Computed values

According to r2SCAN, trigonal Bi1 Ca1 F6 Li1 [P$\bar{3}$1c, no. 163] has a bismuth 6s occupation number per atom of 1.9, a DOS-weighted average of E − E$_{VBM}$ over occupied Bi 6s states of -6.97 eV, a bismuth 6p occupation number per atom of 0.9, a DOS-weighted average of E − E$_{VBM}$ over occupied Bi 6p states of -3.88 eV, a fluorine 2p occupation number per atom of 5.7 and a DOS-weighted average of E − E$_{VBM}$ over occupied F 2p states of -2.50 eV.

At the r2SCAN level, monoclinic Au4 Sn1 Zn1 [P2/m, no. 10] shows a gold 5d occupation number per atom of 9.7, a DOS-weighted average of E − E$_{F}$ over occupied Au 5d states of -4.63 eV, a zinc 3d occupation number per atom of 10, a DOS-weighted average of E − E$_{F}$ over occupied Zn 3d states of -7.55 eV, a tin 5s occupation number per atom of 1.7 and a DOS-weighted average of E − E$_{F}$ over occupied Sn 5s states of -7.00 eV.